Computed values

crystal, case, method, remark, quadrupole coupling C_Q of ¹¹⁵In [MHz]
amorphous InGaZnO4 (a-InGaZnO4), "In atom (bonded to 5 O; 3.70 Å from the defect) at an O vacancy (charge +2; the missing O was bonded to 1 In and 2 Zn; nearest metals In at 2.2 Å, Zn at 2.4 Å, Zn at 2.5 Å, Ga at 2.7 Å and Ga at 2.8 Å)", HSE06 on r2SCAN geometries, "such values missed their lab check, which had only other elements; a learned potential made the glass", 211